First-principles data

crystal & functional & remark & energy difference between substitutional Ti and the most stable state of Ti there [eV] & excess energy of the Ti_Al–V_Al defect complex over the most favorable Ti state there [eV] & Ti interstitial(cy) energy relative to the Ti ground-state configuration there [eV] \\
\hline
Ti diffusion within the Σ5 symmetric tilt grain boundary with (210) boundary plane and [001] tilt axis in fcc Al & GGA-PBEsol & the same calculation in r2SCAN missed its lab check & 0.00 & 0.33 & 0.21 \\